[DFT (PBEsol)] FePt₂Zn (P4/mmm, no. 123), +1.2% (001) biaxial strain: net magnetization = 0.87 μB per atom
[DFT (PBEsol)] FeIn₂S₄ (iron indium sulfide) (I4̄, no. 82): net magnetization = 0.57 μB per atom
[DFT (PBEsol)] Co₃Ru₄Cu₅ (P3m1, no. 156): net magnetization = 0.40 μB per atom
[rev-vdW-DF2] TiPt₃Se₆Te₂ (P3m1, no. 156), with the lattice vectors of HfPt₃Se₆Te₂: net magnetization = 0.01 μB per atom
[MS-PBEl] Mo₂Co₅Rh (Amm2, no. 38): net magnetization = 0.39 μB per atom
[HSE06 hybrid DFT] Li₂CrI₄ (C2/m, no. 12): net magnetization = 0.00 μB per atom
[MS-B86bl] Mo3VS8 (P-6m2), -1.5% biaxial strain in the (0001) plane: net magnetization = 0.08 μB per atom
[HSE06 hybrid DFT] ScCrO₄ (I4₁/amd, no. 141), (001)-layered antiferromagnetic order: net magnetization = 0.00 μB per atom
[DFT-LDA] RuCo₂NiAl₂ (P3m1, no. 156): net magnetization = 0.17 μB per atom
[r2SCAN meta-GGA] TiCo₅ (F4̄3m, no. 216) (remark: doubtful): net magnetization = 1.24 μB per atom
[mBEEF] Fe2Co3Sn (P-3m1): net magnetization = 1.81 μB per atom
[TASK] CrPd₂Ni (I4̄m2, no. 119): net magnetization = 0.20 μB per atom